Simulation summary

crystal; space group; case; method; remark; result
AgMnSnSe4; No. 74; -; PBEsol; -; "density of electronic states g(E) within roughly 0.4 eV on either side of the Fermi level 0.382 states/eV per atom; spin polarization ratio near the Fermi energy -13.13 %; Hill-averaged shear modulus GH 20.84 GPa; Young's modulus (Voigt–Reuss–Hill average) 55.95 GPa; largest atomic spin magnetic moment 2.799 μ_B; polycrystalline Poisson's ratio ν (Hill average) 0.342"
VNiSi; No. 62; shear strain of +0.75% between the [001] and [100] directions; r²SCAN; -; "density of electronic states g(E) within roughly 0.4 eV on either side of the Fermi level 0.724 states/eV per atom; E(ε) − E(0) 0.213 meV atom⁻¹; shearing stress 0.784 GPa"
Zr2Ti2Ru3N7; No. 160; (0001) biaxial strain, ε = -1.5%; HSE06; -; "density of electronic states g(E) within roughly 0.4 eV on either side of the Fermi level 0.149 states/eV per atom; E(ε) − E(0) 9.454 meV atom⁻¹; avg. in-plane stress (+ = tension) -9.875 GPa"
B6N5Sb; No. 8; -; r²SCAN; -; density of electronic states g(E) within roughly 0.4 eV on either side of the Fermi level 0.119 states/eV per atom
AgCu2PTe4; No. 1; -; r²SCAN; -; "density of electronic states g(E) within roughly 0.4 eV on either side of the Fermi level 0.435 states/eV per atom; relative energy E_rel (reference: I-42m ordering) 59.93 meV atom⁻¹"
FeCoPd4Cu10; No. 12; -; PBEsol; -; "density of electronic states g(E) within roughly 0.4 eV on either side of the Fermi level 0.676 states/eV per atom; spin polarization ratio near the Fermi energy -40.30 %; largest atomic spin magnetic moment 2.739 μ_B"
In8Sn3; No. 12; -; optB88-vdW; doubtful: the k-mesh, or the interpolation on it, may be too coarse; density of electronic states g(E) within roughly 0.4 eV on either side of the Fermi level 0.426 states/eV per atom
Fe2Ir3; No. 12; spin spiral, turn angle 120°; WC; -; "density of electronic states g(E) within roughly 0.4 eV on either side of the Fermi level 1.106 states/eV per atom; largest atomic spin magnetic moment 2.263 μ_B; relative energy ΔE (FM start = 0) -19.40 meV per Fe atom"
AgInSe2; No. 160; -; HSE12; -; density of electronic states g(E) within roughly 0.4 eV on either side of the Fermi level 0.063 states/eV per atom
BiO2; No. 136; starting space group Imma; rSCAN; -; density of electronic states g(E) within roughly 0.4 eV on either side of the Fermi level 0.341 states/eV per atom
NbW3S4Se4; No. 187; (0001) biaxial strain, ε = -2%; rev-vdW-DF2; -; "density of electronic states g(E) within roughly 0.4 eV on either side of the Fermi level 0.272 states/eV per atom; E(ε) − E(0) 12.54 meV atom⁻¹; avg. in-plane stress (+ = tension) -4.943 GPa"
Sc2CrAuC; Cmmm; spins parallel; mBEEF; -; "density of electronic states g(E) within roughly 0.4 eV on either side of the Fermi level 0.511 states/eV per atom; spin polarization ratio near the Fermi energy -3.40 %; largest atomic spin magnetic moment 2.753 μ_B"
PdNi; No. 63; (100)-layered antiferromagnetic order; PBEsol; -; "density of electronic states g(E) within roughly 0.4 eV on either side of the Fermi level 1.889 states/eV per atom; largest atomic spin magnetic moment 0.701 μ_B; total energy relative to the FM-initialised calculation 41.88 meV per Ni atom"
TaVSi6C8; No. 6; +3% [100] uniaxial strain; r²SCAN; -; "density of electronic states g(E) within roughly 0.4 eV on either side of the Fermi level 0.192 states/eV per atom; spin polarization ratio near the Fermi energy 3.25 %; largest atomic spin magnetic moment 0.815 μ_B; E(ε) − E(0) 12.40 meV atom⁻¹; uniaxial stress σ (positive in tension) 11.98 GPa"
MnIrCoAl; No. 129; -; r²SCAN; -; "density of electronic states g(E) within roughly 0.4 eV on either side of the Fermi level 0.754 states/eV per atom; spin polarization ratio near the Fermi energy 17.90 %; largest atomic spin magnetic moment 3.550 μ_B; relative energy E_rel (reference: F-43m ordering) 37.46 meV atom⁻¹"
ZrB12; No. 225; +2.4% (111) biaxial strain, out-of-plane dimension fixed; OFR2; -; "density of electronic states g(E) within roughly 0.4 eV on either side of the Fermi level 0.106 states/eV per atom; E(ε) − E(0) 16.35 meV atom⁻¹; avg. in-plane stress (+ = tension) 13.66 GPa"
NbWMn2; No. 123; P4/mmm-ordered, unlike-pair fraction 67%; r²SCAN; -; "density of electronic states g(E) within roughly 0.4 eV on either side of the Fermi level 0.758 states/eV per atom; relative energy E_rel (reference: Fm-3m ordering) 1.553 meV atom⁻¹"
WSnSSe2Te; No. 156; -; LDA; -; density of electronic states g(E) within roughly 0.4 eV on either side of the Fermi level 0.240 states/eV per atom
Ag6BiPO8; No. 146; -; r²SCAN; -; density of electronic states g(E) within roughly 0.4 eV on either side of the Fermi level 0.408 states/eV per atom
Zr2Nb2Ta4SiGe3; No. 107; +1.6% [001] uniaxial strain; PBEsol; -; "density of electronic states g(E) within roughly 0.4 eV on either side of the Fermi level 0.450 states/eV per atom; E(ε) − E(0) 4.387 meV atom⁻¹; uniaxial stress σ (positive in tension) 5.069 GPa"
Ag6BiSbO8; R3; -; TM; -; density of electronic states g(E) within roughly 0.4 eV on either side of the Fermi level 0.312 states/eV per atom
NbWSe2Te2; No. 156; +1% (0001) biaxial strain, out-of-plane dimension fixed; rev-vdW-DF2; doubtful: the average over energy may be far from the value at the Fermi level itself, and can even change the other way; density of electronic states g(E) within roughly 0.4 eV on either side of the Fermi level 0.481 states/eV per atom
Nb2Mo5W5; P2/c; +1% biaxial strain in the (001) plane, other dimensions held; HSE06; -; "density of electronic states g(E) within roughly 0.4 eV on either side of the Fermi level 0.373 states/eV per atom; E(ε) − E(0) 6.694 meV atom⁻¹; avg. in-plane stress (+ = tension) 6.586 GPa"
MnFe3Ni12; P4/mmm; -; HSE06; -; "density of electronic states g(E) within roughly 0.4 eV on either side of the Fermi level 0.171 states/eV per atom; spin polarization ratio near the Fermi energy 15.74 %; largest atomic spin magnetic moment 3.877 μ_B"
Ti6TaAl5; P2/m; -; r2SCAN-L; -; density of electronic states g(E) within roughly 0.4 eV on either side of the Fermi level 0.827 states/eV per atom
Ta11W; Cmmm; +4.5% biaxial strain in the (001) plane, other dimensions held; BEEF-vdW; -; density of electronic states g(E) within roughly 0.4 eV on either side of the Fermi level 1.359 states/eV per atom
VW2AlC2; No. 194; -; r²SCAN; -; density of electronic states g(E) within roughly 0.4 eV on either side of the Fermi level 0.653 states/eV per atom
VSn2PtS8; No. 10; -; r2SCAN+SOC; -; "density of electronic states g(E) within roughly 0.4 eV on either side of the Fermi level 0.276 states/eV per atom; largest atomic spin magnetic moment 1.321 μ_B; largest magnitude of the atomic orbital moment μL 0.033 μ_B"
Sc2TiN3; Cmmm; -; r²SCAN; -; density of electronic states g(E) within roughly 0.4 eV on either side of the Fermi level 0.216 states/eV per atom
Cr2CN; No. 51; -; OFR2; -; "density of electronic states g(E) within roughly 0.4 eV on either side of the Fermi level 0.533 states/eV per atom; relative energy E_rel (reference: P-6m2 ordering) 6.685 meV atom⁻¹"
ordered PtSe1.2Te0.8; No. 164; +0.75% [1-100] uniaxial strain; rVV10; -; "density of electronic states g(E) within roughly 0.4 eV on either side of the Fermi level 0.394 states/eV per atom; E(ε) − E(0) 0.418 meV atom⁻¹; uniaxial stress σ (positive in tension) 0.779 GPa"
LuCr4Cu3O12; Im-3; -; r²SCAN; doubtful; "density of electronic states g(E) within roughly 0.4 eV on either side of the Fermi level 0.362 states/eV per atom; spin polarization ratio near the Fermi energy 60.15 %; largest atomic spin magnetic moment 1.972 μ_B"